Task: estimate the HSE06+SOC result for an In0.125Ga0.875As0.625Sb0.375/Al0.5Ga0.5As0.3125Sb0.6875 heterostructure on a (001) InP substrate.
Answer: conduction band step from In0.125Ga0.875As0.625Sb0.375 to Al0.5Ga0.5As0.3125Sb0.6875 0.678 eV, valence band step from Al0.5Ga0.5As0.3125Sb0.6875 to In0.125Ga0.875As0.625Sb0.375 -0.0151 eV, calculated energy gap of In0.125Ga0.875As0.625Sb0.375 0.596 eV and calculated energy gap of Al0.5Ga0.5As0.3125Sb0.6875 1.26 eV

Q: What does HSE06+SOC give for an AlN/InxAl1−xN (x = 0.25) heterostructure on a (0001) GaN substrate?
A: The conduction band step from AlN to In0.25Al0.75N is -1.25 eV, the calculated energy gap of AlN is 5.08 eV and the calculated energy gap of In0.25Al0.75N is 3.57 eV.

Q: What does HSE06+SOC give for In0.125Ga0.875Sb/In0.3125Al0.6875As0.75Sb0.25 on GaSb(001)?
A: The conduction band step from In0.125Ga0.875Sb to In0.3125Al0.6875As0.75Sb0.25 is 0.0726 eV, the valence band step from In0.3125Al0.6875As0.75Sb0.25 to In0.125Ga0.875Sb is 0.579 eV, the calculated energy gap of In0.125Ga0.875Sb is 0.453 eV and the calculated energy gap of In0.3125Al0.6875As0.75Sb0.25 is 1.10 eV.

Q: What does HSE06+SOC give for a GaAs1−xSbx (x = 0.25)/AlAs heterostructure on a (001) GaAs0.6P0.4 substrate?
A: The conduction band step from GaAs0.75Sb0.25 to AlAs is -0.173 eV, the valence band step from AlAs to GaAs0.75Sb0.25 is 1.02 eV, the calculated energy gap of GaAs0.75Sb0.25 is 0.990 eV and the calculated energy gap of AlAs is 1.84 eV.

Q: What does HSE06+SOC give for an InxGa1−xN (x = 0.125)/AlxGa1−xN (x = 0.6875) heterostructure on a (10−10) GaN substrate?
A: The conduction band step from In0.125Ga0.875N to Al0.6875Ga0.3125N is 0.999 eV, the calculated energy gap of In0.125Ga0.875N is 2.77 eV and the calculated energy gap of Al0.6875Ga0.3125N is 4.28 eV.

Task: estimate the HSE06+SOC result for an InAs/AlAs1−xSbx (x = 0.875) heterostructure on a (001) In0.75Al0.25As substrate.
Answer: conduction band step from InAs to AlAs0.125Sb0.875 1.21 eV, valence band step from AlAs0.125Sb0.875 to InAs -0.192 eV, calculated energy gap of InAs 0.316 eV and calculated energy gap of AlAs0.125Sb0.875 1.33 eV

Task: estimate the HSE06+SOC result for an In0.125Ga0.875As0.1875Sb0.8125/In0.125Al0.1875Ga0.6875As0.125Sb0.875 heterostructure on a (001) GaSb substrate.
Answer: conduction band step from In0.125Ga0.875As0.1875Sb0.8125 to In0.125Al0.1875Ga0.6875As0.125Sb0.875 0.263 eV, valence band step from In0.125Al0.1875Ga0.6875As0.125Sb0.875 to In0.125Ga0.875As0.1875Sb0.8125 0.0497 eV, calculated energy gap of In0.125Ga0.875As0.1875Sb0.8125 0.355 eV and calculated energy gap of In0.125Al0.1875Ga0.6875As0.125Sb0.875 0.667 eV

Task: estimate the HSE06+SOC result for an In0.5625Ga0.4375As0.625P0.375/InxAl1−xAs (x = 0.0625) heterostructure on a (001) InP substrate.
Answer: conduction band step from In0.5625Ga0.4375As0.625P0.375 to In0.0625Al0.9375As 0.516 eV, valence band step from In0.0625Al0.9375As to In0.5625Ga0.4375As0.625P0.375 0.245 eV, calculated energy gap of In0.5625Ga0.4375As0.625P0.375 0.899 eV and calculated energy gap of In0.0625Al0.9375As 1.66 eV

Q: What does HSE06+SOC give for CdSe0.125Te0.875/Cd0.5Mg0.5Se0.5Te0.5 on MgTe(110)?
A: The conduction band step from CdSe0.125Te0.875 to Cd0.5Mg0.5Se0.5Te0.5 is 0.0704 eV, the valence band step from Cd0.5Mg0.5Se0.5Te0.5 to CdSe0.125Te0.875 is 0.402 eV, the calculated energy gap of CdSe0.125Te0.875 is 1.17 eV and the calculated energy gap of Cd0.5Mg0.5Se0.5Te0.5 is 1.64 eV.

Task: estimate the HSE06+SOC result for In0.3125Ga0.6875As0.4375P0.5625/AlAs0.875P0.125 on GaAs(001).
Answer: conduction band step from In0.3125Ga0.6875As0.4375P0.5625 to AlAs0.875P0.125 0.0384 eV, valence band step from AlAs0.875P0.125 to In0.3125Ga0.6875As0.4375P0.5625 0.394 eV, calculated energy gap of In0.3125Ga0.6875As0.4375P0.5625 1.54 eV and calculated energy gap of AlAs0.875P0.125 1.97 eV

Task: estimate the HSE06+SOC result for a Si1−xGex (x = 0.90625)/Ge1−xSnx (x = 0.125) heterostructure on a (110) Ge substrate.
Answer: conduction band step from Si0.09375Ge0.90625 to Ge0.875Sn0.125 -0.153 eV, valence band step from Ge0.875Sn0.125 to Si0.09375Ge0.90625 -0.331 eV, calculated energy gap of Si0.09375Ge0.90625 0.749 eV and calculated energy gap of Ge0.875Sn0.125 0.266 eV

Task: estimate the HSE06+SOC result for GaAs0.875Sb0.125/In0.5Al0.4375Ga0.0625P on GaAs(001).
Answer: conduction band step from GaAs0.875Sb0.125 to In0.5Al0.4375Ga0.0625P 0.205 eV, valence band step from In0.5Al0.4375Ga0.0625P to GaAs0.875Sb0.125 0.935 eV, calculated energy gap of GaAs0.875Sb0.125 1.06 eV and calculated energy gap of In0.5Al0.4375Ga0.0625P 2.20 eV

Task: estimate the a dielectric-dependent hybrid+SOC result for Ca0.5Pb0.5HfO3/CaSnO3 on TbScO3(001) (remark: this method failed a lab check: barrier for electrons).
Answer: conduction band step from Ca0.5Pb0.5HfO3 to CaSnO3 -1.05 eV

Task: estimate the HSE06+SOC result for an In0.625Al0.0625Ga0.3125As/In0.4375Al0.4375Ga0.125As heterostructure on a (001) InP substrate.
Answer: conduction band step from In0.625Al0.0625Ga0.3125As to In0.4375Al0.4375Ga0.125As 0.458 eV, valence band step from In0.4375Al0.4375Ga0.125As to In0.625Al0.0625Ga0.3125As 0.205 eV, calculated energy gap of In0.625Al0.0625Ga0.3125As 0.630 eV and calculated energy gap of In0.4375Al0.4375Ga0.125As 1.29 eV

Task: estimate the a dielectric-dependent hybrid+SOC result for a β-(AlxGa1−x)2O3 (x = 0.125)/β-(AlxGa1−x)2O3 (x = 0.625) heterostructure on a (010) β-Al0.5Ga1.5O3 substrate.
Answer: conduction band step from β-Al0.25Ga1.75O3 to β-Al1.25Ga0.75O3 1.06 eV, calculated energy gap of β-Al0.25Ga1.75O3 5.38 eV and calculated energy gap of β-Al1.25Ga0.75O3 6.53 eV

Q: What does HSE06+SOC give for In0.375Ga0.625As/In0.3125Al0.6875As0.875P0.125 on In0.3125Al0.6875As0.875P0.125(001)?
A: The conduction band step from In0.375Ga0.625As to In0.3125Al0.6875As0.875P0.125 is 0.736 eV, the valence band step from In0.3125Al0.6875As0.875P0.125 to In0.375Ga0.625As is 0.439 eV, the calculated energy gap of In0.375Ga0.625As is 0.765 eV and the calculated energy gap of In0.3125Al0.6875As0.875P0.125 is 1.94 eV.

Q: What does HSE06+SOC give for an InxGa1−xN (x = 0.125)/InxGa1−xN (x = 0.375) heterostructure on a (0001) In0.25Ga0.75N substrate?
A: The conduction band step from In0.125Ga0.875N to In0.375Ga0.625N is -0.505 eV, the calculated energy gap of In0.125Ga0.875N is 2.59 eV and the calculated energy gap of In0.375Ga0.625N is 1.89 eV.

Task: estimate the HSE06+SOC result for an InxGa1−xAs (x = 0.8125)/In0.1875Al0.8125As0.8125Sb0.1875 heterostructure on a (001) In0.375Al0.625As substrate.
Answer: conduction band step from In0.8125Ga0.1875As to In0.1875Al0.8125As0.8125Sb0.1875 0.971 eV, valence band step from In0.1875Al0.8125As0.8125Sb0.1875 to In0.8125Ga0.1875As 0.343 eV, calculated energy gap of In0.8125Ga0.1875As 0.433 eV and calculated energy gap of In0.1875Al0.8125As0.8125Sb0.1875 1.75 eV

Task: estimate the HSE06+SOC result for a CdTe/MgTe heterostructure on a (001) Cd0.6875Mg0.3125Te substrate.
Answer: conduction band step from CdTe to MgTe 1.01 eV, valence band step from MgTe to CdTe 0.684 eV, calculated energy gap of CdTe 1.26 eV and calculated energy gap of MgTe 2.96 eV

Q: What does a dielectric-dependent hybrid+SOC give for a β-(AlxGa1−x)2O3 (x = 0.25)/β-(AlxGa1−x)2O3 (x = 0.375) heterostructure on a (001) β-Ga2O3 substrate?
A: The conduction band step from β-Al0.5Ga1.5O3 to β-Al0.75Ga1.25O3 is 0.230 eV, the calculated energy gap of β-Al0.5Ga1.5O3 is 5.39 eV and the calculated energy gap of β-Al0.75Ga1.25O3 is 5.71 eV.

Q: What does HSE06+SOC give for an InxGa1−xSb (x = 0.1875)/In0.1875Al0.8125As0.6875Sb0.3125 heterostructure on a (001) GaSb substrate?
A: The conduction band step from In0.1875Ga0.8125Sb to In0.1875Al0.8125As0.6875Sb0.3125 is 0.252 eV, the valence band step from In0.1875Al0.8125As0.6875Sb0.3125 to In0.1875Ga0.8125Sb is 0.639 eV, the calculated energy gap of In0.1875Ga0.8125Sb is 0.425 eV and the calculated energy gap of In0.1875Al0.8125As0.6875Sb0.3125 is 1.32 eV.

Q: What does HSE06+SOC give for a Si1−xGex (x = 0.3125)/Si1−xSnx (x = 0.03125) heterostructure on a (001) Si substrate?
A: The conduction band step from Si0.6875Ge0.3125 to Si0.96875Sn0.03125 is -0.112 eV, the valence band step from Si0.96875Sn0.03125 to Si0.6875Ge0.3125 is 0.187 eV, the calculated energy gap of Si0.6875Ge0.3125 is 0.896 eV and the calculated energy gap of Si0.96875Sn0.03125 is 0.971 eV.

Task: estimate the HSE06+SOC result for an InxAl1−xAs (x = 0.0625)/GaAs1−xSbx (x = 0.6875) heterostructure on a (001) In0.25Ga0.75As substrate.
Answer: conduction band step from In0.0625Al0.9375As to GaAs0.3125Sb0.6875 0.0936 eV, valence band step from GaAs0.3125Sb0.6875 to In0.0625Al0.9375As -1.24 eV, calculated energy gap of In0.0625Al0.9375As 1.87 eV and calculated energy gap of GaAs0.3125Sb0.6875 0.727 eV

Q: What does HSE06+SOC give for an InxGa1−xSb (x = 0.4375)/AlAs1−xSbx (x = 0.75) heterostructure on a (001) In0.25Al0.75Sb substrate?
A: The conduction band step from In0.4375Ga0.5625Sb to AlAs0.25Sb0.75 is 0.425 eV, the valence band step from AlAs0.25Sb0.75 to In0.4375Ga0.5625Sb is 0.445 eV, the calculated energy gap of In0.4375Ga0.5625Sb is 0.256 eV and the calculated energy gap of AlAs0.25Sb0.75 is 1.13 eV.

Task: estimate the HSE06+SOC result for an InxGa1−xAs (x = 0.875)/In0.5Al0.25Ga0.25As heterostructure on a (001) In0.625Al0.375As substrate.
Answer: conduction band step from In0.875Ga0.125As to In0.5Al0.25Ga0.25As 0.384 eV, valence band step from In0.5Al0.25Ga0.25As to In0.875Ga0.125As 0.186 eV, calculated energy gap of In0.875Ga0.125As 0.362 eV and calculated energy gap of In0.5Al0.25Ga0.25As 0.932 eV

Task: estimate the HSE06+SOC result for a Zn0.9375Cd0.0625S0.25Se0.75/AlP heterostructure on a (110) GaAs0.1875P0.8125 substrate (remark: this method failed a lab check: barrier for electrons).
Answer: conduction band step from Zn0.9375Cd0.0625S0.25Se0.75 to AlP -0.222 eV

Task: estimate the HSE06+SOC result for a ZnO/MgxZn1−xO (x = 0.3125) heterostructure on a (0001) ZnO substrate.
Answer: conduction band step from ZnO to Mg0.3125Zn0.6875O 0.395 eV, calculated energy gap of ZnO 2.47 eV and calculated energy gap of Mg0.3125Zn0.6875O 3.15 eV

Q: What does HSE06+SOC give for an AlxGa1−xN (x = 0.1875)/AlxGa1−xN (x = 0.75) heterostructure on a (10−10) Al0.1875Ga0.8125N substrate?
A: The conduction band step from Al0.1875Ga0.8125N to Al0.75Ga0.25N is 0.601 eV, the calculated energy gap of Al0.1875Ga0.8125N is 3.62 eV and the calculated energy gap of Al0.75Ga0.25N is 4.65 eV.

Task: estimate the HSE06+SOC result for an InxGa1−xAs (x = 0.8125)/InxAl1−xAs (x = 0.5) heterostructure on a (001) InAs substrate.
Answer: conduction band step from In0.8125Ga0.1875As to In0.5Al0.5As 0.597 eV, valence band step from In0.5Al0.5As to In0.8125Ga0.1875As 0.168 eV, calculated energy gap of In0.8125Ga0.1875As 0.262 eV and calculated energy gap of In0.5Al0.5As 1.03 eV

Q: What does HSE06+SOC give for an In0.5625Al0.25Ga0.1875As/Al0.0625Ga0.9375As0.0625Sb0.9375 heterostructure on a (001) InP substrate?
A: The conduction band step from In0.5625Al0.25Ga0.1875As to Al0.0625Ga0.9375As0.0625Sb0.9375 is 0.634 eV, the valence band step from Al0.0625Ga0.9375As0.0625Sb0.9375 to In0.5625Al0.25Ga0.1875As is -0.903 eV, the calculated energy gap of In0.5625Al0.25Ga0.1875As is 0.981 eV and the calculated energy gap of Al0.0625Ga0.9375As0.0625Sb0.9375 is 0.713 eV.

Task: estimate the HSE06+SOC result for a Ge1−xSnx (x = 0.125)/Si0.875Ge0.0625Sn0.0625 heterostructure on a (110) Ge0.9Sn0.1 substrate.
Answer: conduction band step from Ge0.875Sn0.125 to Si0.875Ge0.0625Sn0.0625 -0.141 eV, valence band step from Si0.875Ge0.0625Sn0.0625 to Ge0.875Sn0.125 0.511 eV, calculated energy gap of Ge0.875Sn0.125 0.295 eV and calculated energy gap of Si0.875Ge0.0625Sn0.0625 0.666 eV

Q: What does HSE06+SOC give for a Ge/Si1−xGex (x = 0.40625) heterostructure on a (001) Si0.75Ge0.25 substrate?
A: The conduction band step from Ge to Si0.59375Ge0.40625 is -0.253 eV, the valence band step from Si0.59375Ge0.40625 to Ge is 0.621 eV, the calculated energy gap of Ge is 0.583 eV and the calculated energy gap of Si0.59375Ge0.40625 is 0.951 eV.